Calculated properties

Within r2SCAN meta-GGA, GaHg2LiSe4 (Pna21) is found to have a B0 of 43 GPa.
Within r2SCAN meta-GGA, GaZr2Si3 (Amm2) is found to have a B0 of 127 GPa.
CuPd(HCO3)(NO3)3 (P21) was studied in r²SCAN+U+rVV10, where its B0 equals 18 GPa.
Ti6AlO3 (P63/mmc) was studied in DFT (PBEsol), where its B0 equals 184 GPa.
Within r2SCAN meta-GGA, Sr2NF (R-3m) is found to have a B0 of 61 GPa.
SnOsCo2Sc12Si2 (P-6) was studied in r2SCAN meta-GGA, where its B0 equals 87 GPa.
AlOsThH2 (P63/mmc) was studied in r2SCAN meta-GGA, where its B0 equals 130 GPa.
Within r²SCAN+U, VTa7Ni4O24 (P1) is found to have a B0 of 188 GPa.